Simulation summary

At the PBEsol ΔSCF on r²SCAN geometries level, Be on Ga's site next to Se on As's site in zinc-blende GaAs (F-43m) (charge 0, atom: Se with 1 Be at 2.39 Å and 3 Ga at 2.55 Å, part of the defect) (remark: such values missed their lab check, which had only other elements; one k-point can split like atoms by about 0.3 eV) shows a Se 3d binding energy minus that of selenium substituting for arsenic in charge state +1 of -0.29 eV.